Al$_3$Sc$_2$Li (P$\bar{3}$m1) | PBE | calculated density 2.67 g/cm3 | energy relative to competing phases 59 meV atom⁻¹ | cohesive energy 3.69 eV atom⁻¹ | density of states at the Fermi level 0.48 per eV per atom
Bi$_3$Hf$_2$Lu$_3$ (P6$_3$/mcm) | r²SCAN | enthalpy of formation -0.49 eV atom⁻¹
TcMgLa$_2$O$_6$ (P2$_1$/c) | r²SCAN | calculated density 6.58 g/cm3 | energy relative to competing phases 37 meV atom⁻¹ | cohesive energy 6.31 eV atom⁻¹
Fe$_2$AgLiTe$_4$ (I$\bar{4}$2m) | r2SCAN+rVV10 | enthalpy of formation -0.21 eV atom⁻¹